## OSiMe3- and OH-terminated amorphous SiO2 (2.1 and 2.1 per nm², respectively), surface Si atom (bonded to O and 2 C, and to O of the adsorbate; 1.7 Å below the adsorbate-free surface's top heavy atom) beside reacted acetylacetone (enol) (turned into C6H11O2 (with CH3 from the slab, on Si)), areal coverage of 0.69 per square nanometer
r²SCAN+rVV10 results
remark: one small patch, and a learned potential made the glass; the surface is metastable, as it has a lower form; other products may be lower
d(Si–O): 1.64 Å
minimum Si–C bond length: 1.84 Å
maximum bond distance r_max(Si–C): 1.86 Å
length of the Si-O bond to the adsorbed species: 1.65 Å

## cubic Y2O3 in Ia-3, Si on Y's site next to a vacancy of O, charge -3, C1 symmetry
RPBE at r²SCAN's lattice results
d(Si–O) at the defect: 1.781 Å